Calculated properties

compound, space group, system, method, remark, result
Al, Fm-3m, "in compression along [111], other stresses relaxed", DFT (PBEsol), -, compressive true stress σ_true at 12% compressive strain 13.8 GPa
amorphous SiO2 with 4.1 OH/nm², -, "reaction O-[C2H6ClSi]* + Ru(EtCp)2 → O-Ru(EtCp)* + [C2H6ClSi]EtCp (Ru(EtCp)2 = bis(ethylcyclopentadienyl)ruthenium) at a full inhibitor layer of dichlorodimethylsilane (bound by SiMe2Cl2 + H* → SiC2H6Cl* + HCl; 2.8 per nm²), less one molecule per cell,, lateral cell area 1.45 nm², under 10 Pa of gas", transition-state theory on optB88-vdW//r²SCAN+rVV10, "not checked against measurements; from a constrained structure, not a true saddle; one patch of a glass that a learned potential made; the slab has a lower form; with estimated vibrations", decadic logarithm of the rate coefficient in s⁻¹ for reaction out of the adsorbed state at 250 °C -17.7
am-InGaZnO4, -, "In atom (bonded to 6 O at 2.13 to 2.27 Å), quenched sample no. 5, free of defects", r2SCAN meta-GGA, "such values missed their lab check, which had only other elements; a learned potential made the glass; the sign means little, as η is near 1", ¹¹⁵In C_Q 99 MHz; η (EFG) 0.91
Ta(NH3)I4 adsorbed on (10-11)-oriented ε-TaN terminated by nitrogen atoms, -, -, RPBE//rev-vdW-DF2, "the same calculation in rev-vdW-DF2 missed its lab check; some starts fell apart, so it may be short-lived", "formation energy taking Ta(s), HI(g), NH3(g) and H2(g) as the reference states -6.22 eV"
reaction Rh(C2H4)2(acac)* + H* → Rh(C2H4)2* + Hacac* on Rh(211), -, "Hacac: acetylacetone (enol), acac: acetylacetonate", r²SCAN+rVV10//rev-vdW-DF2, this method puts whole depositions too far uphill; a pose with a barely broken bond is lower; the slab's lower magnetic state isn't used, ΔEr (each adsorbed species calculated separately) -1.12 eV
MnP-type NiSi, -, Mg_Ni, r2SCAN meta-GGA, not checked against measurements, lowest eigenvalue of the elastic dipole tensor (positive for lattice expansion) 10.3 eV; intermediate principal elastic dipole component (sign convention: positive = expansive) 12.3 eV; maximum eigenvalue of the elastic dipole tensor Pij (positive = expansive) 12.4 eV
wurtzite AlN containing 83.3 at.% gallium relative to total cations, -, "single-domain, fully relaxed Ga40Al8N48 supercell, one special quasi-random structure", HSE06 hybrid DFT, the same calculation in r2SCAN+rVV10 missed its lab check, "d33 2.9 pm/V; d31 -1.4 pm/V; d15 -3.0 pm/V; clamped-film piezoelectric coefficient d33,f along c 2.15 pm/V"
amorphous SiCN:H dielectric whose H atomic fraction is 39% (represented by Si36N22C28H54), -, "reaction Si-N + H2O → Si-OH + H-N of one molecule with one Si-N bond, one site selected as typical, initial bond length 1.77 Å, attacked Si linked to 1 N and 3 C, leaving-group N to 3 Si at 113° and 119° to the bond being broken", transition-state theory on r²SCAN+rVV10, not checked against measurements; the glass is a bond-switching model; no tunnelling or back reaction, "log10 prefactor (s⁻¹, incl. ZPE term, 25 °C) 12.9; log10 of the reaction rate constant k in s⁻¹ at 400 °C, starting from the molecular precursor state beside the bond -4.0; reaction rate per bond at 400 °C in equilibrium with a gas reservoir at 1 bar (log10 of the value in s⁻¹) -6.9; log10 prefactor (s⁻¹, incl. ZPE term, 400 °C) 11.8; log10 of the reaction rate constant k in s⁻¹ at 900 °C, starting from the molecular precursor state beside the bond 2.4; reaction rate per bond at 900 °C in equilibrium with a gas reservoir at 1 bar (log10 of the value in s⁻¹) -1.6"